Calculations on vacancy-mediated Fe diffusion in cubic hafnium nitride HfN in Fm-3m, cubic (substitutional on the N site, paired with V_N) with PBEsol on r2SCAN geometries (remark: not checked against measurements) yield a binding energy of the solute–vacancy pair (positive values mean binding) of 0.07 eV.
With r2SCAN, we obtain for vacancy-mediated Mn diffusion in cubic RuTi intermetallic in Pm-3m, cubic (substitutional on the Ru site, paired with V_Ru) (remark: not checked against measurements) a binding energy of the solute–vacancy pair (positive values mean binding) of -0.06 eV.
With PBEsol on r2SCAN geometries, we obtain for vacancy-mediated Cd diffusion in trigonal Ni2Al3 intermetallic in P-3m1, trigonal (from substitutional Cd on the Ni sublattice plus an Ni vacancy, the most stable pair having Cd on an Al site) (remark: not checked against measurements; the host rearranges differently round the pair and the lone vacancy) a binding energy of the solute–vacancy pair (positive values mean binding) of 0.25 eV.
With PBEsol on r2SCAN geometries, we obtain for Pt migration by the vacancy mechanism in RhAl in Pm-3m (on Rh's site, paired with a vacancy of Rh) (remark: not checked against measurements) a binding energy of the solute–vacancy pair (positive values mean binding) of 0.29 eV.
With optB86b-vdW on r2SCAN geometries, we obtain for vacancy-mediated Zn diffusion in orthorhombic molybdenum nitride MoN in Pnma, orthorhombic (substituting for Mo, with an Mo vacancy partner, cell setting b < c < a) (remark: not checked against measurements; the perfect host can distort, which makes this less sure; a structure wasn't relaxed in its final electronic state) a binding energy of the solute–vacancy pair (positive values mean binding) of 0.30 eV.
Calculations on W migration by the vacancy mechanism in Ti2AlC in P63/mmc (starting from W on Al's site and a vacancy of Al, whose lowest pair has W moved to Ti's site) with r2SCAN (remark: not checked against measurements; the host rearranges differently round the pair and the lone vacancy) yield a binding energy of the solute–vacancy pair (positive values mean binding) of 0.53 eV.
With r2SCAN, we obtain for La migration by the vacancy mechanism in NiSi in Pnma (on Si's site, paired with a vacancy of Si, axes b < a < c) (remark: not checked against measurements; may not be converged with the cell's size; the host rearranges differently round the pair and the lone vacancy) a binding energy of the solute–vacancy pair (positive values mean binding) of 2.11 eV.
Calculations on vacancy-mediated vanadium diffusion in hexagonal titanium boride TiB2 in P6/mmm, hexagonal (substitutional on the Ti site, paired with V_Ti) with r2SCAN (remark: not checked against measurements; may not be converged with the cell's size) yield a binding energy of the solute–vacancy pair (positive values mean binding) of 0.25 eV.
Calculations on vacancy-mediated La diffusion in tetragonal Ru2Al3 intermetallic in I4/mmm, tetragonal (substitutional on the Ru site, paired with V_Ru) with optB86b-vdW on r2SCAN geometries (remark: not checked against measurements) yield a binding energy of the solute–vacancy pair (positive values mean binding) of 1.65 eV.
With PBEsol on r2SCAN geometries, we obtain for vacancy-mediated Ta diffusion in cubic IrAl intermetallic in Pm-3m, cubic (substitutional on the Ir site, paired with V_Ir) (remark: not checked against measurements) a binding energy of the solute–vacancy pair (positive values mean binding) of 0.02 eV.
With optB86b-vdW on r2SCAN geometries, we obtain for vacancy-mediated La diffusion in trigonal tantalum nitride Ta2N in P-31m, trigonal (substitutional on the Ta site, paired with V_Ta) (remark: not checked against measurements) a binding energy of the solute–vacancy pair (positive values mean binding) of 1.01 eV.
Calculations on vacancy-mediated Ca diffusion in cubic Mo3Al intermetallic in Pm-3n, cubic (substitutional on the Mo site, paired with V_Mo) with r2SCAN (remark: not checked against measurements) yield a binding energy of the solute–vacancy pair (positive values mean binding) of 1.84 eV.
Calculations on vacancy-mediated Ta diffusion in cubic ruthenium silicide RuSi in Pm-3m, cubic (substitutional on the Si site, paired with V_Si) with r2SCAN (remark: not checked against measurements; may not be converged with the cell's size) yield a binding energy of the solute–vacancy pair (positive values mean binding) of 0.31 eV.
With PBEsol on r2SCAN geometries, we obtain for vacancy-mediated Al diffusion in cubic hafnium carbide HfC in Fm-3m, cubic (substitutional on the C site, paired with V_C) (remark: not checked against measurements) a binding energy of the solute–vacancy pair (positive values mean binding) of 0.10 eV.
With RPBE on r2SCAN geometries, we obtain for vacancy-mediated Hf diffusion in hexagonal palladium silicide Pd2Si in P-62m, hexagonal (substitutional on the Pd site, paired with V_Pd) (remark: not checked against measurements; the whole cell distorts, so it may depend on the cell's size) a binding energy of the solute–vacancy pair (positive values mean binding) of 0.08 eV.
Calculations on Ni migration by the vacancy mechanism in NbC in Fm-3m (on C's site, paired with a vacancy of C) with RPBE on r2SCAN geometries (remark: not checked against measurements; the ideal crystal is unstable in this method) yield a binding energy of the solute–vacancy pair (positive values mean binding) of -0.04 eV.
Calculations on vacancy-mediated Hf diffusion in tetragonal iridium oxide IrO2 in P42/mnm, tetragonal (substitutional on the Ir site, paired with V_Ir) with r2SCAN (remark: not checked against measurements; a structure wasn't relaxed in its final electronic state) yield a binding energy of the solute–vacancy pair (positive values mean binding) of 0.10 eV.
With PBEsol on r2SCAN geometries, we obtain for vacancy-mediated Ru diffusion in cubic nickel silicide Ni3Si in Pm-3m, cubic (substitutional on the Ni site, paired with V_Ni) (remark: not checked against measurements) a binding energy of the solute–vacancy pair (positive values mean binding) of 0.13 eV.
Calculations on vacancy-mediated Cd diffusion in cubic cobalt silicide CoSi2 in Fm-3m, cubic (substitutional on the Si site, paired with V_Si) with PBEsol on r2SCAN geometries (remark: not checked against measurements; a structure wasn't relaxed in its final electronic state; the host rearranges differently round the pair and the lone vacancy) yield a binding energy of the solute–vacancy pair (positive values mean binding) of 0.98 eV.
With r2SCAN, we obtain for vacancy-mediated Ca diffusion in cubic titanium carbide TiC in Fm-3m, cubic (substitutional on the Ti site, paired with V_Ti) (remark: not checked against measurements) a binding energy of the solute–vacancy pair (positive values mean binding) of 1.72 eV.
With optB86b-vdW on r2SCAN geometries, we obtain for vacancy-mediated Re diffusion in hexagonal molybdenum phosphide MoP in P-6m2, hexagonal (substitutional on the Mo site, paired with V_Mo) (remark: not checked against measurements) a binding energy of the solute–vacancy pair (positive values mean binding) of 0.11 eV.
Calculations on vacancy-mediated Au diffusion in orthorhombic titanium silicide TiSi in Pnma, orthorhombic (substituting for Si, with an Si vacancy partner, cell setting b < c < a) with RPBE on r2SCAN geometries (remark: not checked against measurements) yield a binding energy of the solute–vacancy pair (positive values mean binding) of 0.10 eV.
With r2SCAN, we obtain for In migration by the vacancy mechanism in NiSi2 in Fm-3m (on Si's site, paired with a vacancy of Si) (remark: not checked against measurements) a binding energy of the solute–vacancy pair (positive values mean binding) of 0.18 eV.
Calculations on Os migration by the vacancy mechanism in VN in P-6m2 (on N's site, paired with a vacancy of N) with r2SCAN (remark: not checked against measurements; the host rearranges differently round the pair and the lone vacancy) yield a binding energy of the solute–vacancy pair (positive values mean binding) of 1.96 eV.